compound & system & functional & remark & result \\
\hline
W(110), with half a layer of O in threefold hollows (2×1) & reaction Hf(NMe2)4 → C8H23HfN4* + H* (by C-H scission, on the surface's metal atoms; Hf(NMe2)4 = tetrakis(dimethylamido)hafnium), 1.13 nm² cell & optB88-vdW//r2SCAN+rVV10 & r2SCAN+rVV10 missed its lab check on barriers & E$_{TS}$ − E(separated reactants) -2.17 eV \\
clean TiN(100) & reaction Mo(NtBu)2(NMe2)2 → Mo(NtBu)2(NMe2)* + NMe2* (Mo(NtBu)2(NMe2)2 = bis(tert-butylimido)bis(dimethylamido)molybdenum) at a full inhibitor layer of 3-hexyne (bound by hexyne → C6H9* + ½ H2; 2.8 per nm²), in-plane cell area 1.78 nm² & optB88-vdW//r2SCAN+rVV10 & not checked against measurements; an unconfirmed saddle; its electronic state is in doubt; the inhibitors move aside, over an unknown barrier & E$_{TS}$ − E(separated reactants) 1.36 eV; activation barrier from the adsorbed state 2.34 eV; E$_{TS}$(inhibited) − E$_{TS}$(uninhibited), each at its best site 3.98 eV \\